Calculated properties

With rev-vdW-DF2, we obtain for cesium silver aluminum chloride (Cs₂AgAlCl₆) [Fm3̄m] a calculated Eg (direct) of 2.127 eV.

Calculations on MgZn3S2Te2 [Amm2] with HISS yield a volume per atom of 25 Å^3/atom.

Calculations on MgScCo4 [F-43m] with PBEsol yield a bulk modulus B of 143 GPa.

With MS2, we obtain for rubidium gold selenide (RbAuSe) [Cmcm] (with the lattice vectors of CsAuSe) a hole eff. mass (directional harmonic avg.) of 0.990 m₀.

Calculations on In5SnSb3Te [P1] with PBEsol (remark: without LO-TO splitting) yield a highest phonon wavenumber at q = 0 (without LO–TO splitting) of 186 cm⁻¹.

With LDA, we obtain for Zr2O [P-3m1] a formation enthalpy of -2.0 eV per atom.

With HSEsol, we obtain for zirconium molybdenum carbide (ZrMo₂C) [Cmmm] (with the lattice vectors of ZrTa₂C) a calculated band gap Eg of 0.0 eV.

Calculations on Pb2InO3F [P4/nmm] with r2SCAN (remark: without LO-TO splitting) yield a highest phonon wavenumber at q = 0 (without LO–TO splitting) of 646 cm⁻¹.

With PBEsol, we obtain for AsCu₃SSe₃ [R3m] (remark: without LO-TO splitting) a highest phonon wavenumber at q = 0 (without LO–TO splitting) of 310 cm⁻¹.

With PBEsol, we obtain for Ge₄SSeTe₂ [R3m] (P = 4.5 GPa) (remark: without LO-TO splitting) a highest phonon wavenumber at q = 0 (without LO–TO splitting) of 233 cm⁻¹.

With r2SCAN, we obtain for YMn₂Sn₂ intermetallic [I4/mmm] (with the lattice vectors of YMn₂Ge₂) (remark: without LO-TO splitting) a highest phonon wavenumber at q = 0 (without LO–TO splitting) of 295 cm⁻¹.

Calculations on Ge₂InNbO₈ [I4̄m2] with DD-RSH-CAM yield a calculated Eg (direct) of 5.929 eV.

Calculations on anti-ThCr2Si2-type BiGd₂O₂ (+1% uniaxial deformation along [001]) with r2SCAN yield a mean density of states in a window of roughly ±0.2 eV centred on EF of 0.127 states/eV per atom, an electron spin polarization in an energy window around EF of -3.38 %, a highest spin moment of any atom of 6.914 μ_B, a strain energy Es of 0.617 meV atom⁻¹ and a tension-positive uniaxial stress of 0.977 GPa.

Calculations on magnesium lanthanum copper phosphide (MgLaCuP₂) [P3m1] with r2SCAN+SOC yield a hole eff. mass (directional harmonic avg.) of 0.418 m₀.

With AM05, we obtain for AlCNb₂ MAX phase a volume per atom of 14 Å^3/atom.

With r2SCAN+SOC, we obtain for titanium molybdenum silicide (TiMoSi) [Fmmm] (with the lattice vectors of ZrMoSi) a mean density of states in a window of roughly ±0.2 eV centred on EF of 0.927 states/eV per atom.

With WC, we obtain for ScReNi₄ intermetallic [F4̄3m] a mean density of states in a window of roughly ±0.2 eV centred on EF of 1.394 states/eV per atom, an electron spin polarization in an energy window around EF of 4.36 % and a highest spin moment of any atom of 0.928 μ_B.

With r2SCAN, we obtain for HfNbRuZn [I4/mmm] (+1.12% shear strain between [001] and [110]) (remark: without LO-TO splitting) a highest phonon wavenumber at q = 0 (without LO–TO splitting) of 218 cm⁻¹.

Calculations on L21 Fe₂GaMn with HSE06 (remark: not the ground state) yield a net magnetic moment μ of 2.6 Bohr magnetons per atom.

With PET-OMAD-S (machine-learned potential), we obtain for V₂In intermetallic [I4/mmm] a volume per atom of 16 Å^3/atom.

Calculations on barium strontium fluoride (BaSrF₄) [P4/mmm] with N12-SX yield a calculated band gap Eg of 8.7 eV.

Calculations on Hg2SeTe [P3m1] with r2SCAN+rVV10+SOC yield a formation enthalpy of -0.2 eV per atom.

With vdW-DF2, we obtain for As₄B₄InN [R3m] (biaxially strained by +1.2% in the (101̄0) plane) a strain energy Es of 3.328 meV atom⁻¹ and a mean in-plane stress σ∥ (positive = tensile) of 2.896 GPa.

With LDA, we obtain for Pb2Fe2OS2F2 [I4/mmm] (-1% biaxial strain in the (001) plane) a mean density of states in a window of roughly ±0.2 eV centred on EF of 0.582 states/eV per atom, an electron spin polarization in an energy window around EF of -44.82 % and a highest spin moment of any atom of 3.041 μ_B.

Calculations on Be₂MgS₂Se₂Zn [P2] with r2SCAN yield a static dielectric constant ε0 of 8.

Calculations on zirconium palladium silicide (ZrPd₂Si₂) [I4/mmm] with PBEsol yield a C33 of 285.1 GPa, a C44 of 66.10 GPa, a ν (Hill average) of 0.346, a longitudinal sound velocity vl (polycrystalline) of 5.787 km s⁻¹, a speed of sound (shear waves, polycrystal) of 2.807 km s⁻¹ and a θD from elastic constants of 376.2 K.

Calculations on Cd2GeSiP4 [I-4] (at 3 GPa) with r2SCAN yield a volume per atom of 21 Å^3/atom.

With r2SCAN, we obtain for Pb₃S₅SeSn₃ [Cm] (biaxially strained by +0.75% in the (100) plane) a volume per atom of 28 Å^3/atom.

Calculations on Zr2WSi6 [C222] (on the lattice of Ta2WSi6) with PBEsol yield a lowest zone-center optical phonon frequency (negative if imaginary) of 112.4 cm⁻¹.

Calculations on tungsten niobium silicide (W₃NbSi₈) [P4/mmm] with r2SCAN yield a 300 K lattice-scattering resistivity in the basal plane of 16.62 micro-ohm cm, a phonon-limited resistivity along the c axis at 300 K of 38.27 micro-ohm cm, an electron-phonon coupling constant λ of 0.205 and an electron MFP at 300 K of 17.09 nm.

With r2SCAN, we obtain for ScZrCoZn intermetallic [P4mm] (remark: without LO-TO splitting) a highest phonon wavenumber at q = 0 (without LO–TO splitting) of 246 cm⁻¹.

With PBEsol, we obtain for strontium magnesium titanium oxide (SrMg₂Ti₂O₇) [Imm2] (-3% [100] uniaxial strain, lateral dimensions fixed) a static dielectric constant ε0 of 57.